Relaxed structures from a DFT study of interstitial W at the Frank partial of vacancy type in Si (Fd-3m)

They can include metastable forms and reference structures, such as a clean host or a free molecule. Learned potentials proposed many of the starting structures, and made any amorphous part.

The defect in the dipole's cell (Si616W, charge -1, net moment 1 μB), relaxed in r2SCAN:
617
Lattice="21.269 -20.057 -2.2998 19.0102 20.057 1.6686 0 0 15.3992" pbc="T T T"
Si 33.984 -6.035 -0.577
Si 34 -3.632 -0.597
Si 29.39 -3.322 -0.599
Si 36.244 -2.783 -0.603
Si 31.805 -7.049 -0.541
Si 22.969 -13.417 -0.351
Si 22.989 -11.073 -0.358
Si 29.693 -10.626 -0.436
Si 25.213 -10.231 -0.387
Si 25.224 -7.892 -0.388
Si 20.731 -7.296 -0.355
Si 27.398 -6.946 -0.42
Si 20.731 -4.984 -0.354
Si 27.4 -4.624 -0.407
Si 22.935 -4.222 -0.368
Si 22.967 -1.927 -0.38
Si 25.15 -1.163 -0.43
Si 18.64 -1.139 -0.392
Si 29.984 -0.848 -0.368
Si 18.416 -17.281 -0.319
Si 20.689 -16.537 -0.332
Si 20.715 -14.19 -0.329
Si 16.179 -13.304 -0.285
Si 16.19 -10.943 -0.283
Si 18.47 -10.334 -0.321
Si 18.491 -8.014 -0.333
Si 14.013 -6.867 -0.289
Si 14.036 -4.535 -0.329
Si 16.343 -4.162 -0.348
Si 11.75 -9.693 -0.183
Si 11.722 -7.308 -0.156
Si 25 1.103 -0.247
Si 7.342 -6.043 -0.077
Si 7.379 -3.63 -0.036
Si 9.651 -2.882 -0.044
Si 0.557 0.384 0.035
Si 27.294 1.446 -0.048
Si 2.806 -0.385 0.054
Si 7.307 0.432 0.137
Si 9.545 -0.351 0.246
Si 30.669 -3.883 1.311
Si 32.865 -2.847 1.325
Si 13.202 -1.365 1.268
Si 33.06 -0.418 1.286
Si 39.688 -0.384 1.322
Si 37.442 0.392 1.308
Si 30.892 0.457 1.315
Si 30.672 -6.326 1.393
Si 15.484 -1.135 1.419
Si 30.625 2.995 1.434
Si 32.895 3.694 1.401
Si 32.917 6.107 1.428
Si 26.354 -13.283 1.547
Si 26.375 -10.913 1.534
Si 28.558 -9.92 1.5
Si 28.587 -7.539 1.491
Si 24.102 -7.164 1.544
Si 26.297 -3.905 1.534
Si 19.706 -1.917 1.517
Si 21.877 -1.165 1.539
Si 15.444 1.13 1.518
Si 28.543 7.397 1.512
Si 28.509 9.775 1.536
Si 21.844 -17.296 1.591
Si 24.104 -16.504 1.58
Si 17.306 -14.118 1.632
Si 24.123 -14.144 1.571
Si 19.581 -13.425 1.602
Si 19.606 -11.087 1.6
Si 21.858 -10.329 1.572
Si 15.099 -10.08 1.649
Si 21.878 -7.996 1.568
Si 15.101 -7.736 1.631
Si 17.392 -7.232 1.594
Si 17.419 -4.933 1.579
Si 24.107 -4.834 1.556
Si 19.641 -4.223 1.569
Si 12.963 -3.646 1.594
Si 26.145 -1.59 1.627
Si 21.782 1.137 1.621
Si 17.554 1.947 1.583
Si 23.959 4.164 1.627
Si 26.243 4.612 1.646
Si 26.255 6.941 1.615
Si 21.776 8.039 1.647
Si 24.062 10.994 1.618
Si 24.075 13.353 1.631
Si 12.825 -10.625 1.725
Si 23.947 1.878 1.664
Si 17.36 4.226 1.669
Si 12.768 4.418 1.737
Si 19.56 5.003 1.653
Si 19.538 7.311 1.67
Si 14.976 7.808 1.714
Si 14.997 10.169 1.721
Si 21.783 10.359 1.65
Si 17.227 11.043 1.69
Si 17.249 13.396 1.692
Si 19.508 14.185 1.67
Si 19.538 16.535 1.681
Si 21.814 17.29 1.67
Si 8.399 -6.978 1.834
Si 10.647 -6.354 1.793
Si 10.657 -3.939 1.839
Si 12.786 6.797 1.756
Si 10.531 10.597 1.777
Si 3.955 -3.548 1.919
Si 6.23 -2.802 1.907
Si 27.77 0.116 1.941
Si 10.69 3.135 1.935
Si 6.219 3.644 1.943
Si 6.225 6.033 1.918
Si 8.405 7.032 1.885
Si 6.188 -0.392 2.038
Si 3.948 0.398 1.991
Si 3.981 2.789 1.954
Si 10.57 0.67 2.228
Si 29.738 -0.667 3.03
Si 12.621 -0.12 3.135
Si 36.244 -2.791 3.247
Si 36.341 -0.396 3.243
Si 34.129 0.419 3.226
Si 31.823 -7.057 3.314
Si 33.999 -6.047 3.279
Si 33.998 -3.65 3.255
Si 29.575 -3.15 3.269
Si 34.027 2.835 3.309
Si 36.293 3.575 3.287
Si 29.699 -10.623 3.416
Si 27.46 -6.821 3.422
Si 27.496 -4.44 3.44
Si 16.507 -1.893 3.353
Si 18.664 -1.14 3.436
Si 14.233 1.586 3.437
Si 29.616 4.025 3.381
Si 29.61 6.436 3.415
Si 31.858 7.045 3.369
Si 18.428 -17.278 3.536
Si 20.699 -16.528 3.52
Si 20.726 -14.178 3.523
Si 22.982 -13.395 3.499
Si 23.01 -11.044 3.492
Si 18.466 -10.34 3.529
Si 25.239 -10.18 3.462
Si 18.484 -8.021 3.517
Si 25.271 -7.822 3.46
Si 20.723 -7.303 3.495
Si 20.722 -4.995 3.494
Si 14.035 -4.534 3.52
Si 16.342 -4.159 3.501
Si 22.923 -4.227 3.485
Si 22.801 -1.941 3.516
Si 18.585 1.16 3.496
Si 20.735 1.923 3.536
Si 25.161 7.798 3.538
Si 25.155 10.139 3.535
Si 27.428 10.697 3.474
Si 16.17 -13.315 3.564
Si 16.184 -10.952 3.566
Si 14.012 -6.867 3.56
Si 24.916 -1.13 3.55
Si 27.316 3.69 3.555
Si 13.972 3.869 3.636
Si 20.658 4.232 3.569
Si 16.162 4.819 3.606
Si 22.874 4.945 3.554
Si 16.146 7.148 3.629
Si 22.882 7.25 3.56
Si 18.372 7.994 3.6
Si 18.381 10.328 3.609
Si 20.636 11.099 3.581
Si 13.866 13.271 3.643
Si 20.657 13.438 3.59
Si 16.099 14.138 3.621
Si 22.935 14.149 3.563
Si 16.122 16.502 3.619
Si 18.385 17.296 3.61
Si 11.747 -9.696 3.666
Si 11.721 -7.309 3.693
Si 24.87 1.138 3.656
Si 11.649 7.49 3.695
Si 11.675 9.883 3.695
Si 13.853 10.891 3.652
Si 7.341 -6.041 3.774
Si 7.378 -3.628 3.814
Si 9.651 -2.881 3.806
Si 27.148 1.384 3.81
Si 9.55 6.306 3.808
Si 2.806 -0.386 3.905
Si 0.559 0.385 3.887
Si 7.359 2.864 3.871
Si 9.544 3.878 3.856
Si 7.308 0.432 3.989
Si 9.547 -0.352 4.096
Si 30.716 0.378 5.001
Si 13.22 -1.366 5.115
Si 32.954 -0.416 5.091
Si 30.691 -6.321 5.245
Si 30.706 -3.886 5.212
Si 32.882 -2.858 5.189
Si 39.703 -0.385 5.182
Si 37.466 0.393 5.173
Si 32.874 3.669 5.245
Si 28.561 -9.9 5.342
Si 28.593 -7.509 5.337
Si 15.505 -1.135 5.264
Si 30.604 2.929 5.255
Si 32.906 6.089 5.277
Si 21.846 -17.293 5.443
Si 24.106 -16.499 5.43
Si 24.127 -14.137 5.42
Si 26.356 -13.273 5.394
Si 19.607 -11.086 5.448
Si 26.381 -10.898 5.381
Si 21.861 -10.323 5.42
Si 21.883 -7.99 5.414
Si 17.385 -7.237 5.443
Si 24.11 -7.15 5.39
Si 17.413 -4.939 5.428
Si 24.117 -4.821 5.4
Si 19.633 -4.227 5.42
Si 26.308 -3.87 5.384
Si 12.964 -3.645 5.443
Si 19.642 -1.921 5.393
Si 21.789 -1.158 5.443
Si 15.453 1.13 5.358
Si 17.565 1.944 5.419
Si 26.25 6.926 5.45
Si 28.537 7.387 5.354
Si 28.506 9.769 5.381
Si 17.302 -14.121 5.48
Si 19.579 -13.425 5.451
Si 15.095 -10.085 5.497
Si 15.096 -7.741 5.48
Si 26.102 -1.57 5.504
Si 21.711 1.143 5.487
Si 17.361 4.222 5.516
Si 23.942 4.179 5.486
Si 26.239 4.591 5.469
Si 19.559 4.998 5.5
Si 19.538 7.307 5.516
Si 21.776 8.032 5.491
Si 21.783 10.355 5.497
Si 17.226 11.043 5.54
Si 24.058 10.999 5.463
Si 17.246 13.396 5.544
Si 24.073 13.357 5.478
Si 19.506 14.185 5.521
Si 19.534 16.535 5.533
Si 21.812 17.289 5.522
Si 12.821 -10.63 5.572
Si 10.648 -6.354 5.642
Si 23.853 1.903 5.56
Si 12.77 4.419 5.588
Si 12.787 6.8 5.608
Si 14.976 7.809 5.565
Si 14.996 10.171 5.572
Si 10.54 10.594 5.631
Si 8.401 -6.979 5.682
Si 10.657 -3.937 5.688
Si 8.408 7.033 5.737
Si 3.956 -3.55 5.77
Si 6.231 -2.802 5.757
Si 27.698 0.16 5.824
Si 3.947 0.399 5.843
Si 3.982 2.79 5.805
Si 10.693 3.132 5.785
Si 6.22 3.645 5.793
Si 6.228 6.035 5.769
Si 6.187 -0.392 5.888
Si 10.578 0.667 6.077
Si 29.688 -0.653 6.858
Si 12.632 -0.12 6.981
Si 34.067 0.412 7.04
Si 33.991 -6.037 7.139
Si 33.983 -3.639 7.137
Si 29.56 -3.129 7.135
Si 36.233 -2.788 7.109
Si 36.299 -0.393 7.074
Si 36.284 3.571 7.133
Si 31.808 -7.033 7.188
Si 16.492 -1.896 7.221
Si 34.014 2.828 7.153
Si 29.605 4.008 7.208
Si 31.851 7.039 7.215
Si 22.979 -13.396 7.347
Si 23.009 -11.045 7.339
Si 29.7 -10.624 7.256
Si 25.238 -10.18 7.31
Si 25.27 -7.821 7.306
Si 20.72 -7.304 7.34
Si 27.458 -6.818 7.271
Si 20.722 -4.997 7.341
Si 27.492 -4.437 7.291
Si 22.924 -4.23 7.333
Si 18.643 -1.14 7.323
Si 14.248 1.585 7.285
Si 29.605 6.423 7.251
Si 27.428 10.694 7.32
Si 18.414 -17.278 7.386
Si 20.691 -16.53 7.37
Si 20.722 -14.18 7.371
Si 16.166 -13.315 7.411
Si 16.182 -10.954 7.414
Si 18.463 -10.341 7.376
Si 18.482 -8.022 7.364
Si 14.01 -6.87 7.41
Si 14.032 -4.537 7.37
Si 16.338 -4.163 7.351
Si 22.788 -1.945 7.381
Si 24.901 -1.134 7.437
Si 18.55 1.16 7.357
Si 20.689 1.928 7.404
Si 27.297 3.72 7.395
Si 20.649 4.236 7.423
Si 22.864 4.954 7.414
Si 22.876 7.257 7.414
Si 25.154 7.806 7.37
Si 18.375 7.992 7.45
Si 25.152 10.144 7.375
Si 20.637 11.096 7.429
Si 20.657 13.436 7.439
Si 22.935 14.146 7.414
Si 11.746 -9.697 7.514
Si 11.719 -7.311 7.542
Si 24.811 1.136 7.516
Si 13.976 3.866 7.485
Si 16.164 4.817 7.455
Si 16.148 7.146 7.479
Si 11.65 7.493 7.55
Si 18.382 10.326 7.458
Si 13.854 10.89 7.508
Si 13.867 13.27 7.507
Si 16.099 14.136 7.477
Si 16.111 16.5 7.478
Si 18.379 17.295 7.463
Si 7.342 -6.044 7.623
Si 11.675 9.887 7.555
Si 7.379 -3.63 7.664
Si 9.652 -2.882 7.656
Si 0.563 0.387 7.745
Si 27.071 1.435 7.66
Si 7.361 2.863 7.719
Si 9.546 3.875 7.704
Si 9.553 6.303 7.656
Si 2.809 -0.386 7.759
Si 7.31 0.431 7.837
Si 9.549 -0.353 7.944
Si 30.733 0.409 8.814
Si 32.956 -0.403 8.949
Si 13.205 -1.364 8.968
Si 39.678 -0.383 9.025
Si 37.427 0.393 9.015
Si 30.65 -6.281 9.115
Si 30.618 -3.818 9.143
Si 32.837 -2.836 9.065
Si 15.486 -1.135 9.123
Si 30.596 2.933 9.087
Si 32.865 3.672 9.088
Si 32.902 6.089 9.124
Si 26.353 -13.283 9.239
Si 26.375 -10.914 9.226
Si 28.559 -9.92 9.181
Si 28.586 -7.541 9.178
Si 24.101 -7.16 9.235
Si 24.118 -4.827 9.247
Si 26.313 -3.891 9.249
Si 15.449 1.13 9.221
Si 28.535 7.384 9.196
Si 28.507 9.766 9.227
Si 21.842 -17.296 9.29
Si 24.103 -16.504 9.277
Si 17.297 -14.122 9.329
Si 24.122 -14.145 9.267
Si 19.574 -13.428 9.299
Si 19.602 -11.089 9.296
Si 21.855 -10.33 9.267
Si 15.095 -10.084 9.346
Si 21.876 -7.996 9.259
Si 15.097 -7.74 9.329
Si 17.386 -7.237 9.292
Si 17.412 -4.939 9.276
Si 19.631 -4.229 9.267
Si 12.963 -3.646 9.294
Si 19.669 -1.923 9.263
Si 21.827 -1.164 9.33
Si 21.682 1.137 9.342
Si 17.559 1.947 9.289
Si 23.935 4.176 9.34
Si 26.217 4.645 9.293
Si 26.239 6.962 9.287
Si 21.776 8.039 9.345
Si 21.783 10.359 9.348
Si 24.062 10.991 9.315
Si 24.075 13.351 9.329
Si 12.821 -10.627 9.421
Si 26.145 -1.572 9.356
Si 23.815 1.897 9.423
Si 17.36 4.225 9.371
Si 12.771 4.415 9.437
Si 19.559 5.001 9.357
Si 19.538 7.31 9.37
Si 14.978 7.807 9.415
Si 14.998 10.169 9.425
Si 17.228 11.041 9.391
Si 17.248 13.394 9.396
Si 19.508 14.183 9.371
Si 19.537 16.534 9.382
Si 21.813 17.289 9.37
Si 8.401 -6.982 9.531
Si 10.648 -6.356 9.493
Si 10.657 -3.94 9.539
Si 12.789 6.795 9.458
Si 10.533 10.608 9.489
Si 3.957 -3.551 9.619
Si 6.232 -2.803 9.606
Si 27.678 0.234 9.618
Si 10.692 3.133 9.635
Si 6.222 3.645 9.64
Si 6.229 6.035 9.614
Si 8.409 7.032 9.579
Si 6.191 -0.393 9.737
Si 3.952 0.399 9.692
Si 3.984 2.79 9.653
Si 10.571 0.669 9.928
Si 29.685 -0.529 10.659
Si 12.621 -0.12 10.835
Si 36.242 -2.782 10.949
Si 36.28 -0.389 10.932
Si 34.04 0.423 10.915
Si 31.804 -7.042 11.017
Si 33.982 -6.028 10.988
Si 33.997 -3.624 10.974
Si 33.992 2.837 11.005
Si 36.269 3.571 10.985
Si 29.693 -10.624 11.107
Si 27.383 -6.977 11.104
Si 27.413 -4.666 11.144
Si 29.315 -3.255 11.071
Si 16.489 -1.895 11.07
Si 14.236 1.585 11.14
Si 29.593 4.017 11.051
Si 29.605 6.426 11.096
Si 31.85 7.043 11.063
Si 18.412 -17.281 11.23
Si 20.686 -16.538 11.217
Si 20.712 -14.193 11.219
Si 22.965 -13.422 11.195
Si 22.983 -11.081 11.188
Si 18.464 -10.341 11.226
Si 25.205 -10.242 11.156
Si 18.484 -8.021 11.213
Si 25.212 -7.909 11.152
Si 20.723 -7.305 11.19
Si 20.719 -4.996 11.187
Si 14.035 -4.535 11.22
Si 16.342 -4.162 11.203
Si 22.92 -4.235 11.178
Si 18.639 -1.138 11.171
Si 18.566 1.162 11.221
Si 27.274 3.81 11.213
Si 25.162 7.797 11.237
Si 25.156 10.138 11.233
Si 27.431 10.69 11.17
Si 16.166 -13.313 11.261
Si 16.183 -10.951 11.264
Si 14.012 -6.868 11.26
Si 22.889 -1.945 11.253
Si 25.044 -1.172 11.345
Si 20.71 1.929 11.279
Si 13.973 3.867 11.337
Si 20.654 4.237 11.278
Si 16.162 4.818 11.308
Si 22.869 4.962 11.267
Si 16.148 7.146 11.331
Si 22.879 7.262 11.267
Si 18.375 7.993 11.302
Si 18.383 10.327 11.31
Si 20.638 11.097 11.281
Si 20.659 13.437 11.29
Si 16.099 14.138 11.326
Si 22.937 14.144 11.264
Si 16.122 16.503 11.325
Si 18.384 17.297 11.31
Si 11.749 -9.695 11.365
Si 11.721 -7.31 11.393
Si 24.785 1.096 11.359
Si 27.005 1.549 11.411
Si 11.65 7.491 11.396
Si 11.676 9.884 11.4
Si 13.853 10.893 11.358
Si 13.864 13.275 11.36
Si 7.343 -6.045 11.473
Si 7.38 -3.631 11.514
Si 9.652 -2.882 11.506
Si 9.55 6.307 11.504
Si 2.805 -0.386 11.602
Si 0.555 0.385 11.584
Si 7.36 2.864 11.568
Si 9.544 3.879 11.553
Si 7.309 0.432 11.687
Si 9.547 -0.352 11.796
Si 30.666 0.565 12.581
Si 13.201 -1.365 12.819
Si 32.875 -0.368 12.818
Si 30.638 -6.337 12.938
Si 30.7 -3.902 12.909
Si 32.846 -2.822 12.89
W 29.185 -1.462 12.949
Si 39.685 -0.384 12.871
Si 37.439 0.393 12.855
Si 32.847 3.682 12.943
Si 28.55 -9.935 13.041
Si 28.556 -7.563 13.031
Si 15.482 -1.135 12.972
Si 30.554 2.988 12.977
Si 32.901 6.097 12.975
Si 21.84 -17.298 13.139
Si 24.101 -16.508 13.128
Si 24.118 -14.15 13.118
Si 19.571 -13.436 13.15
Si 26.349 -13.291 13.093
Si 19.594 -11.1 13.147
Si 26.366 -10.925 13.079
Si 21.843 -10.352 13.119
Si 21.859 -8.024 13.113
Si 17.393 -7.232 13.143
Si 24.078 -7.218 13.087
Si 17.421 -4.935 13.128
Si 24.061 -4.9 13.098
Si 19.642 -4.225 13.119
Si 26.24 -4.03 13.068
Si 12.963 -3.647 13.144
Si 19.674 -1.919 13.1
Si 26.531 -1.724 13.098
Si 21.832 -1.162 13.15
Si 15.445 1.13 13.071
Si 17.555 1.947 13.141
Si 28.543 7.383 13.052
Si 28.51 9.765 13.078
Si 17.296 -14.124 13.178
Si 15.103 -10.076 13.198
Si 15.103 -7.734 13.18
Si 21.738 1.141 13.21
Si 17.36 4.226 13.222
Si 23.953 4.187 13.189
Si 26.246 4.616 13.186
Si 19.56 5.003 13.208
Si 26.252 6.943 13.162
Si 19.539 7.31 13.221
Si 21.777 8.039 13.198
Si 21.784 10.359 13.2
Si 17.228 11.043 13.241
Si 24.063 10.992 13.168
Si 17.249 13.396 13.244
Si 24.076 13.351 13.18
Si 19.509 14.185 13.22
Si 19.538 16.535 13.231
Si 21.814 17.289 13.219
Si 12.83 -10.617 13.274
Si 10.648 -6.356 13.343
Si 27.944 0.542 13.321
Si 23.885 1.911 13.287
Si 12.769 4.418 13.288
Si 12.787 6.797 13.307
Si 14.977 7.808 13.265
Si 14.998 10.17 13.273
Si 10.53 10.6 13.329
Si 8.401 -6.982 13.382
Si 10.657 -3.94 13.389
Si 8.405 7.033 13.43
Si 3.957 -3.55 13.468
Si 6.231 -2.802 13.456
Si 3.946 0.398 13.539
Si 3.981 2.789 13.502
Si 10.69 3.136 13.485
Si 6.219 3.644 13.49
Si 6.225 6.034 13.464
Si 6.187 -0.392 13.586
Si 10.569 0.671 13.778
Si 12.618 -0.119 14.685
Si 34.07 0.426 14.737
Si 36.3 -0.39 14.769
Si 34.002 2.839 14.849
Si 36.276 3.57 14.831
Si 16.489 -1.895 14.915
Si 29.618 4.065 14.941
Si 31.864 7.057 14.918
Si 14.232 1.585 14.989
Si 29.616 6.459 14.97
Si 27.432 10.69 15.021
Si 18.569 1.161 15.066
Si 20.714 1.928 15.119
Si 27.319 3.758 15.13
Si 20.659 4.236 15.125
Si 22.875 4.959 15.115
Si 22.881 7.26 15.118
Si 25.163 7.798 15.093
Si 25.157 10.138 15.086
Si 20.637 11.099 15.131
Si 20.659 13.438 15.139
Si 22.937 14.146 15.114
Si 13.972 3.868 15.186
Si 16.161 4.82 15.157
Si 16.147 7.147 15.18
Si 11.648 7.492 15.244
Si 18.374 7.994 15.151
Si 11.673 9.884 15.245
Si 18.383 10.328 15.159
Si 13.851 10.892 15.203
Si 13.866 13.273 15.2
Si 16.099 14.139 15.173
Si 16.121 16.504 15.17
Si 18.384 17.296 15.159
Si 7.358 2.865 15.419
Si 9.542 3.88 15.404
Si 9.547 6.309 15.355
